DFT results

Calculations on the (100) surface of La3InSn3 (C2/m) (11.4 Å film) with DFT (r2SCAN) yield a mean distance to the nearest neighbour of 3.124 Å, a distance between the film's outermost nuclei of 10.99 Å and a shortest distance between two atoms of 2.933 Å. Calculations on the (100) surface of Hf2TiGe2 (P4/mbm) (10.3 Å film) with DFT (r2SCAN) yield a mean distance to the nearest neighbour of 2.655 Å, a distance between the film's outermost nuclei of 8.990 Å and a shortest distance between two atoms of 2.583 Å.